First-principles data

| Compound | Space group | System | Theory | Remark | Result |
|---|---|---|---|---|---|
| Pb4SiIBr3 | P-43m | lattice parameters set to Ca4SiIBr3 values | LDA | doubtful | N(E) within ~0.2 eV of EF 0.384 states/eV per atom |
| ZrIr4In | F-43m | - | r²SCAN | - | N(E) within ~0.2 eV of EF 0.706 states/eV per atom |
| VTaSiN | R3m | at p = 1.5 GPa | PBEsol | - | N(E) within ~0.2 eV of EF 0.883 states/eV per atom; Fermi velocity averaged over the Fermi surface 3.077 10⁵ m/s |
| K2CoTiO4 | Pmm2 | - | PBEsol | doubtful | N(E) within ~0.2 eV of EF 0.207 states/eV per atom; spin polarization near the Fermi level -8.57 %; maximum site-projected spin moment 0.276 μ_B |
| HfCoGa5 | P4/mmm | - | PBEsol | - | N(E) within ~0.2 eV of EF 0.372 states/eV per atom |
| PdAu3Sn | P3m1 | -0.75% biaxial strain parallel to (0001) | r²SCAN | - | N(E) within ~0.2 eV of EF 0.410 states/eV per atom; energy difference ΔE with respect to the unstrained lattice 0.896 meV atom⁻¹; average in-plane normal stress (+ tensile, − compressive) -0.997 GPa |
| PbCdS2 | P4/mmm | at p = 3 GPa | PBE | - | N(E) within ~0.2 eV of EF 0.138 states/eV per atom |
| HfMoS5 | Pm | - | MS2 | - | N(E) within ~0.2 eV of EF 0.366 states/eV per atom |
| NbWGe2Si2 | Amm2 | lattice parameters set to VWGe2Si2 values | PBE | - | N(E) within ~0.2 eV of EF 0.260 states/eV per atom |
| Cs2BaZrS4 | P-3m1 | - | PW91 | - | N(E) within ~0.2 eV of EF 1.037 states/eV per atom |
| ordered PdGe0.5Si0.5 | P21/m | - | PBE | - | N(E) within ~0.2 eV of EF 0.258 states/eV per atom |
| HgI | Pm-3m | - | rev-vdW-DF2 | - | N(E) within ~0.2 eV of EF 0.335 states/eV per atom; Fermi velocity averaged over the Fermi surface 8.508 10⁵ m/s; E − E(I4/mmm) 218.3 meV atom⁻¹ |
| CaCd2 | I4/mmm | - | PBE | - | N(E) within ~0.2 eV of EF 0.459 states/eV per atom; Fermi velocity averaged over the Fermi surface 7.722 10⁵ m/s |
| Nb3VN4 | Pm-3m | - | PBE | - | N(E) within ~0.2 eV of EF 0.561 states/eV per atom; maximum site-projected spin moment 1.332 μ_B |
| PdNi3Ge4 | Pm | under uniaxial strain of -1% in the [100] direction | PBE | - | N(E) within ~0.2 eV of EF 0.323 states/eV per atom |
| Sn2GePb | Pmm2 | under +3.6% shear between [010] and [001] | WC | - | N(E) within ~0.2 eV of EF 0.152 states/eV per atom; Fermi velocity averaged over the Fermi surface 6.126 10⁵ m/s |
| fluorite-type CoSi2 | - | -2.25% biaxial strain parallel to (110) | PBE | - | N(E) within ~0.2 eV of EF 0.333 states/eV per atom; Fermi velocity averaged over the Fermi surface 7.481 10⁵ m/s |
| InBSH4 | F-43m | lattice parameters set to InBSF4 values | PBEsol | - | N(E) within ~0.2 eV of EF 0.225 states/eV per atom |
| RuNiCu | I4mm | - | PBEsol | - | N(E) within ~0.2 eV of EF 1.196 states/eV per atom; Fermi velocity averaged over the Fermi surface 2.918 10⁵ m/s; VRH shear modulus G 93.65 GPa; Young's modulus E in the Hill approximation 247.5 GPa; elastic tensor component C11 358.0 GPa; elastic tensor component C12 169.7 GPa |
| Si3CGe2 | P3m1 | - | TPSS | - | N(E) within ~0.2 eV of EF 0.128 states/eV per atom |
| fluorite-type Al2Cu | - | -1% biaxial strain parallel to (001) | LDA | - | N(E) within ~0.2 eV of EF 0.277 states/eV per atom; Fermi velocity averaged over the Fermi surface 11.36 10⁵ m/s; energy difference ΔE with respect to the unstrained lattice 1.547 meV atom⁻¹; average in-plane normal stress (+ tensile, − compressive) -1.814 GPa |
| FeCo7 | P4/mmm | - | LDA | - | N(E) within ~0.2 eV of EF 1.258 states/eV per atom; spin polarization near the Fermi level -48.32 %; maximum site-projected spin moment 2.366 μ_B |
| BAlPBi | R3m | at p = 4 GPa | RPBE+SOC | - | N(E) within ~0.2 eV of EF 0.309 states/eV per atom; Fermi velocity averaged over the Fermi surface 8.914 10⁵ m/s |
| ordered InTe0.5Se0.5 | P4/mmm | - | TPSS | doubtful | N(E) within ~0.2 eV of EF 0.498 states/eV per atom; Fermi velocity averaged over the Fermi surface 6.731 10⁵ m/s |
| Pt2Si | P-62m | +1.2% biaxial strain in the (0001) plane | PBEsol | - | N(E) within ~0.2 eV of EF 0.193 states/eV per atom; energy difference ΔE with respect to the unstrained lattice 1.877 meV atom⁻¹; average in-plane normal stress (+ tensile, − compressive) 2.101 GPa |
| AgCuZn2 | P4/mmm | under uniaxial strain of +4.5% in the [110] direction | PBE | - | N(E) within ~0.2 eV of EF 0.254 states/eV per atom; Fermi velocity averaged over the Fermi surface 12.65 10⁵ m/s; energy difference ΔE with respect to the unstrained lattice 5.670 meV atom⁻¹; σ (uniaxial, tension positive) 3.046 GPa |
| Cu2Au2TeSe | Amm2 | - | PBE | - | N(E) within ~0.2 eV of EF 0.096 states/eV per atom |
| AgCu | P3m1 | -0.75% biaxial strain parallel to (11-20) | LDA | - | N(E) within ~0.2 eV of EF 0.271 states/eV per atom; Fermi velocity averaged over the Fermi surface 11.55 10⁵ m/s; average in-plane normal stress (+ tensile, − compressive) -1.250 GPa |
| Mg6Zn2CN | P4/mmm | +0.8% biaxial strain in the (100) plane | PBE | - | N(E) within ~0.2 eV of EF 0.331 states/eV per atom; energy difference ΔE with respect to the unstrained lattice 0.762 meV atom⁻¹; average in-plane normal stress (+ tensile, − compressive) 0.971 GPa |
| PbSiBi2 | R3m | - | PBE | - | N(E) within ~0.2 eV of EF 0.473 states/eV per atom; Fermi velocity averaged over the Fermi surface 6.610 10⁵ m/s |
| Pb2ZnSe3 | I4/mmm | - | PBEsol | doubtful | N(E) within ~0.2 eV of EF 0.041 states/eV per atom |
| InGaSTe2 | - | free-standing 2D crystal | PBEsol | - | N(E) within ~0.2 eV of EF 0.362 states/eV per atom |